Computed values

Calculations on TaTe4 (space group No. 124) with r2SCAN meta-GGA yield a C44 of 14.55 GPa, a ν (Hill average) of 0.241, a longitudinal wave velocity of the polycrystalline aggregate of 3.046 km s⁻¹, a transverse acoustic velocity vT in polycrystalline form of 1.779 km s⁻¹ and an elastic Debye temperature θD of 188.4 K.
Calculations on LaAgZnGa2 (space group I-4m2) with MACE-MPA-0 (machine-learned potential) yield a C44 of 39.14 GPa, a ν (Hill average) of 0.301, a longitudinal wave velocity of the polycrystalline aggregate of 3.966 km s⁻¹, a transverse acoustic velocity vT in polycrystalline form of 2.117 km s⁻¹ and an elastic Debye temperature θD of 255.7 K.
Calculations on Ba2CuO2F (space group No. 166) with PET-OMAD-S (machine-learned potential) yield a C44 of 12.56 GPa, a ν (Hill average) of 0.368, a longitudinal wave velocity of the polycrystalline aggregate of 3.756 km s⁻¹, a transverse acoustic velocity vT in polycrystalline form of 1.714 km s⁻¹ and an elastic Debye temperature θD of 207.8 K.
With MACE-MPA-0 (machine-learned potential), we obtain for RuNi3Si2 (space group P4mm) a C44 of 75.46 GPa and a ν (Hill average) of 0.375.
With DFT (PBEsol), we obtain for MgAuIn (space group F-43m) a C44 of 22.97 GPa, a ν (Hill average) of 0.364, a longitudinal wave velocity of the polycrystalline aggregate of 3.494 km s⁻¹, a transverse acoustic velocity vT in polycrystalline form of 1.615 km s⁻¹ and an elastic Debye temperature θD of 193.0 K.
Calculations on RbIrS2 (space group No. 160) with PET-OMAD-S (machine-learned potential) yield a C44 of 31.96 GPa, a ν (Hill average) of 0.272, a longitudinal wave velocity of the polycrystalline aggregate of 4.323 km s⁻¹, a transverse acoustic velocity vT in polycrystalline form of 2.418 km s⁻¹ and an elastic Debye temperature θD of 291.8 K.
Calculations on Cs2CoS2F (space group No. 164) with PET-OMAD-S (machine-learned potential) yield a C44 of 29.10 GPa, a ν (Hill average) of 0.277, a longitudinal wave velocity of the polycrystalline aggregate of 4.213 km s⁻¹, a transverse acoustic velocity vT in polycrystalline form of 2.338 km s⁻¹ and an elastic Debye temperature θD of 281.1 K.
With PET-OMat-S (machine-learned potential), we obtain for BaPbTe2 (space group No. 166) a C44 of 27.94 GPa, a ν (Hill average) of 0.274, a longitudinal wave velocity of the polycrystalline aggregate of 2.979 km s⁻¹, a transverse acoustic velocity vT in polycrystalline form of 1.663 km s⁻¹ and an elastic Debye temperature θD of 161.2 K.
With MACE-MPA-0 (machine-learned potential), we obtain for Mg2PbGeSb4 (space group No. 82) a C44 of 11.09 GPa, a ν (Hill average) of 0.400, a longitudinal wave velocity of the polycrystalline aggregate of 3.274 km s⁻¹, a transverse acoustic velocity vT in polycrystalline form of 1.334 km s⁻¹ and an elastic Debye temperature θD of 138.2 K.
With PET-OMAD-S+D3(BJ) (machine-learned potential), we obtain for Mg2SCl2 (space group P-3m1) a C44 of 11.77 GPa and a ν (Hill average) of 0.257.
With SevenNet-0 (machine-learned potential), we obtain for BaCuZnSn (space group No. 160) a C44 of 12.60 GPa, a ν (Hill average) of 0.396, a longitudinal wave velocity of the polycrystalline aggregate of 3.018 km s⁻¹, a transverse acoustic velocity vT in polycrystalline form of 1.254 km s⁻¹ and an elastic Debye temperature θD of 142.3 K.
Calculations on Sc6InGaN8 (space group No. 160) with PET-OMat-S+D3(BJ) (machine-learned potential) yield a C44 of 103.2 GPa, a ν (Hill average) of 0.247, a longitudinal wave velocity of the polycrystalline aggregate of 8.312 km s⁻¹, a transverse acoustic velocity vT in polycrystalline form of 4.820 km s⁻¹ and an elastic Debye temperature θD of 711.7 K.